r²SCAN run on Ir1 Mo3 (Pm-3n, No. 223), rhenium incorporated on the iridium sublattice (ReIr), 1 out of 8 finished: N(E) within ~0.4 eV of EF = 1.002 states/eV per atom
Stillinger-Weber (force field) run on Hg1 S2 Zn1 (I-42d, No. 122) finished: C44 = 27.31 GPa, Poisson's ratio from the Hill-averaged bulk and shear moduli = 0.360, longitudinal acoustic velocity (polycrystalline average) = 4.148 km s⁻¹, vt (polycrystal) = 1.939 km s⁻¹, Debye temperature ΘD from the average sound velocity = 230.8 K
MS-PBEl run on Ag1 Pd5 Y2 (I4/mmm, No. 139), neutral antisite yttrium on the silver sublattice (YAg), 32-site supercell, all Δμ = 0 relative to the elemental phases (remark: doubtful: it includes the strain energy of another functional's geometry) finished: formation energy = 1.00 eV
PET-OMat-S (machine-learned potential) run on Ca1 La4 Mg1 S3 Se3 (P2/m, No. 10) finished: vt (polycrystal) = 2.452 km s⁻¹, Debye temperature ΘD from the average sound velocity = 276.5 K
PET-OMat-S (machine-learned potential) run on Mo4 Nb1 Ta1 W2 (P2/m, No. 10) finished: polycrystalline shear modulus in the Voigt-Reuss-Hill approximation = 97.46 GPa, Young's modulus (Voigt–Reuss–Hill average) = 258.3 GPa, Γ-point frequency of the computational cell's topmost phonon branch = 256.4 cm⁻¹, mixing energy relative to TaNb3Mo4 and TaW3Mo4 in the P2/m structure = -13.74 meV/atom, Poisson's ratio from the Hill-averaged bulk and shear moduli = 0.325, longitudinal acoustic velocity (polycrystalline average) = 5.387 km s⁻¹
MACE-MPA-0 (machine-learned potential) run on Al4 Co2 Ir1 (Cmmm, No. 65) finished: V/N = 13.8 Å³ per atom
r²SCAN run on MoTe2, Al substituting for Mo in a sheet, 1 in 12 finished: lattice constant a = 3.590 Å, height difference Δz between the highest and lowest atoms = 3.651 Å, mean distance between the dopant and its 6 nearest neighbours = 2.793 Å, relative change in area per atom = 1.577 %
HSE run on Bi1 O8 V2 Y1 (100) surface (I-4m2, No. 119), 7.2 Å thick film finished: mean nearest-neighbour (NN) spacing = 1.779 Å, film thickness t from the outermost nuclear positions = 6.365 Å, minimum nearest-neighbour distance = 1.619 Å
GGA-PBEsol run on Fe5Co2Ni (Pm), neutral Co vacancy (8-fold site), 32-atom cell, from the pure elements finished: formation energy = 1.93 eV
r²SCAN run on PtPdAgGa (P4mm) finished: lattice constant a = 2.918 Å, c lattice constant = 7.181 Å
HSE run on B₄CuLi₆O₁₀ (P1, triclinic), neutral antisite copper on the boron sublattice (site 2 of 4), simulation box of 42 atoms (remark: doubtful) finished: calculated maximum bandgap in the neighbourhood of the Fermi energy = 2.570 eV
r2SCAN+rVV10 run on Ta2Ru3Co3 (P-4m2), Nb substituting for Ta (next to 8 Co and 4 Ru), 1 in 8 finished: substitution energy E_sub = 0.26 eV
SCAN+rVV10 run on Cu2ZnSnS4 (I-4), Sc substituting for Zn, 1 in 4 finished: calculated maximum bandgap in the neighbourhood of the Fermi energy = 0.373 eV, calculated HOMO-LUMO gap = 0.000 eV
r2SCAN+SOC run on LaBi3 (I4/mmm) finished: N(E) within ~0.2 eV of EF = 0.683 states/eV per atom, average electron speed at the Fermi level = 5.262 10⁵ m/s
GGA-PBEsol run on Pb1 Se1 (P-3m1, No. 164), neutral selenium monovacancy (VSe), 36-site supercell, μ_Pb at the Pb-rich limit (remark: doubtful) finished: formation energy = 0.75 eV
r2SCAN+rVV10 run on Pt3 S7 Se1 Sn1 (Cm, No. 8), neutral fluorine interstitial defect (F_i), cell size N_atoms = 24 finished: calculated maximum bandgap in the neighbourhood of the Fermi energy = 0.704 eV, calculated HOMO-LUMO gap = 0.000 eV
r²SCAN run on Mg2Pd3Cu3 (Pmmm), neutral Cu-on-Mg antisite, 32-atom cell finished: average outward relaxation of the first-neighbor shell around the defect = -0.041 Å, maximum host-atom displacement = 0.083 Å
r2SCAN+rVV10 run on As1 Bi1 Mn1 O5 (P-1, No. 2), chromium incorporated on the manganese sublattice (CrMn), 1 out of 4 (remark: doubtful: it includes the strain energy of another functional's geometry) finished: substitution energy E_sub = 0.66 eV
HSE run on Cu1 F3, bromine incorporated on the fluorine sublattice (BrF) in a sheet, 1 out of 24 (remark: doubtful: two programs disagree under PBEsol) finished: calculated HOMO-LUMO gap = 2.017 eV, total magnetization of the cell = 16 Bohr magnetons, maximum atom-resolved spin moment = 1.283 Bohr magnetons
GGA-PBEsol run on Cs3 Rb1 Se12 (P1, No. 1) finished: V/N = 33.2 Å³ per atom
HSE run on Mg1 Ni2 Ta1 (P4/mmm, No. 123), zirconium incorporated on the tantalum sublattice (ZrTa), 1 out of 8 (remark: doubtful: it includes the strain energy of another functional's geometry) finished: substitution energy E_sub = -0.36 eV
MACE-MPA-0 (machine-learned potential) run on As1 Ni2 (Fm-3m, No. 225), silver incorporated on the nickel sublattice (AgNi), 1 out of 16 finished: substitution energy E_sub = 1.46 eV
r²SCAN run on Al2 As2 B1 In1 Sb2 (P2, No. 3) finished: calculated Eg = 0.00 eV
GGA-PBEsol run on MgIn5O8 (F-43m) finished: N(E) within ~0.4 eV of EF = 0.078 states/eV per atom